Simulation summary

Task: estimate the r²SCAN result for hexagonal Pt2Pd3Sr (P6/mmm).
Answer: CIE 1976 lightness 83, colour parameter a* -3, b* value 3 and C* value in CIELAB color space 4

Task: estimate the r²SCAN result for monoclinic Rh2La3Ge4 (C2/m).
Answer: density of states at the Fermi level 0.45 per eV per atom

Q: What does r²SCAN give for trigonal PtKRbC2 (P3m1)?
A: The carbon 2p occupation number per atom is 3.3 and the occupied C 2p band center relative to the valence band maximum is -3.86 eV.

Q: What does r²SCAN give for YbMgCd2 (Fm-3m)?
A: The plasma energy is 4.43 eV, the RMS Fermi velocity is 4.82 ×10⁵ m/s and the electrical resistivity times electron MFP is 12.8 ×10⁻¹⁶ Ω m².

Q: What does r²SCAN give for tetragonal Zn2AuY3 (P4/mmm)?
A: The average Bader volume per Y atom is 16.9 Å3, the average Bader volume per Au atom is 31.3 Å3 and the average Bader volume per Zn atom is 27.2 Å3.

Q: What does r²SCAN give for tetragonal NiMnYC2 (I-4m2)?
A: The unscreened intraband plasma energy is 3.95 eV, the first (lowest) plasmon energy is 13.33 eV, the solar absorptance of an opaque sample is 48 %, the VLT (10 nm film) is 24 %, the spectral width of the indefinite-permittivity range is 0.00 eV and the average interband ε₂ between 800 and 2500 nm is 24.

Q: What does r²SCAN give for orthorhombic Zn3PtCa4 (Pmm2)?
A: The ρλ along the worst axis is 29.2 ×10⁻¹⁶ Ω m².

Q: What does r²SCAN give for orthorhombic Fe2ScSiC (Cmcm)?
A: The incompressibility is 154 GPa.

Task: estimate the r2SCAN+U+rVV10 result for C2H10Cr2N2O7 (C2/c).
Answer: CBM effective mass 13.00 m₀

Q: What does r²SCAN give for tetragonal Ru3V2Sc (P4/mmm)?
A: The 450 nm reflectance is 65 %, the 550 nm reflectance is 66 %, the 633 nm reflectance is 62 % and the 650 nm reflectance is 62 %.

Q: What does r²SCAN give for tetragonal Al2CuIr2MnTi2 (P-4m2)?
A: The density of states at the Fermi level is 0.28 per eV per atom.

Task: estimate the r²SCAN result for orthorhombic Rh2As (Pnma).
Answer: real permittivity ε′ at 633 nm 5.2 and imaginary part of the dielectric function at 633 nm 23

Q: What does r²SCAN give for monoclinic Sn3NiY3 (C2/m)?
A: The partial DOS of Y 4d states at EF per eV and Y atom is 0.67, the partial DOS of Ni 3d states at EF per eV and Ni atom is 0.48, the partial DOS of Sn 5s states at EF per eV and Sn atom is 0.015 and the partial DOS of Sn 5p states at EF per eV and Sn atom is 0.27.

Q: What does r²SCAN give for TaCu4Au (F-43m)?
A: The enthalpy of formation is -0.02 eV/atom.

Task: estimate the r2SCAN+rVV10 shifted to the HSE06 gap result for rhombohedral Tl3KRb4Br8 (R-3m).
Answer: lowest photon energy with direct absorption coefficient α_dir ≥ 1 μm⁻¹ 4.49 eV, computed absorption edge offset above Eg 0.12 eV, lowest photon energy with direct absorption coefficient α_dir ≥ 10 μm⁻¹ 5.21 eV, linear absorption coefficient (direct transitions, 589 nm) 0.00 per μm and photovoltaic efficiency limit of a 0.5 μm film from direct optical transitions 0.0 %

Task: estimate the r2SCAN+rVV10 result for BaAu2Bi4 (P42/mnm).
Answer: bismuth 6p occupation number per atom 3.4 and EF-referenced center of mass of the occupied Bi 6p partial DOS -3.00 eV